Bi/Cd2SeTe(001) by r2SCAN => γ_int 0.47 J/m2
AuSbO3 in C2/m, Sn on Sb's site, in equilibrium with the phases into which the crystal would decompose by r²SCAN with HSE06 band edges (remark: further charges may be stable; The perfect crystal gains by a distortion that a defect or a carrier set off in another calculation, so it is probably unstable at 0 K, and these numbers are for the undistorted form) => formation energy (E_F = E_g/2) 0.37 eV
VPdPt in Cmcm by r²SCAN + SOC => V orbital magnetic moment (spin quantization axis along [0.24 −0.02 1]) 0.028 Bohr magnetons, V orbital magnetic moment (spin quantization axis along [0.59 1 0.15]) 0.023 Bohr magnetons
rhombohedral MnO2 (manganese(IV) oxide) in R-3m, rhombohedral by r²SCAN + SOC => orbital magnetic moment of manganese with spins along c -0.014 Bohr magnetons, orbital moment of Mn for a-axis magnetisation -0.011 Bohr magnetons
BaNi9P5 in P63/mmc by r2SCAN => minimum unscreened plasma energy over polarizations 1.64 eV, lowest plasmon excitation energy 16.27 eV, hyperbolic bandwidth 0.00 eV
tetragonal SrNiIrP2 in I-4m2, tetragonal, 193Ir Mössbauer spectrum by r2SCAN => QS(Ir) 0.32 mm/s, EFG tensor eigenvalue V_zz for Ir 2.09 ×10²¹ V/m², quadrupole asymmetry parameter for iridium 0.00
alpha-sodium metathioantimonite, Vac_{S} defect by DD-RSH-CAM => trap level E_t − E_v (2+/0) 0.48 eV, trap depth E_c − E_t (2+/0) 1.34 eV
monoclinic Li2ScTiS4 in P2/m, monoclinic by r2SCAN => EFG tensor eigenvalue V_zz for Sc 0.28 ×10²¹ V/m², quadrupole asymmetry parameter for scandium 0.97, Sc quadrupolar coupling constant C_Q (absolute value) 1.49 MHz, highest zero-field quadrupole resonance frequency of the Sc nuclei 0.286 MHz, EFG tensor eigenvalue V_zz for Ti -5.26 ×10²¹ V/m², quadrupole asymmetry parameter for titanium 0.27
monoclinic W2SeS3 in Pm, monoclinic, H_{i} defect by HSE06 => trap level E_t − E_v (1+/0) 1.16 eV, trap depth E_c − E_t (1+/0) 0.38 eV, trap level E_t − E_v (0/1−) 1.30 eV, trap depth E_c − E_t (0/1−) 0.24 eV
chalcopyrite Ga2SbAs, Cr_{Ga} defect by HSE06 => trap level E_t − E_v (0/1−) 0.42 eV, trap depth E_c − E_t (0/1−) 0.65 eV
AgAlSiS4 in I-4 by r2SCAN => one-dimensional rms displacement of Ag atoms at 298 K 0.148 angstrom, one-dimensional rms displacement of Al atoms at 298 K 0.098 angstrom, one-dimensional rms displacement of Si atoms at 298 K 0.095 angstrom, one-dimensional rms displacement of S atoms at 298 K 0.109 angstrom
orthorhombic La4SiO8 in Pnma, orthorhombic, n-type carriers by r²SCAN + SOC (remark: The electrons are so heavy that they may hop rather than move in bands, which the calculation assumes) => 900 K Seebeck coefficient when doped to 1e+18 carriers per cubic centimeter -807 μV/K, 900 K Seebeck coefficient when doped to 1e+19 carriers per cubic centimeter -609 μV/K, 900 K Seebeck coefficient when doped to 1e+20 carriers per cubic centimeter -410 μV/K, 900 K Seebeck coefficient when doped to 1e+21 carriers per cubic centimeter -210 μV/K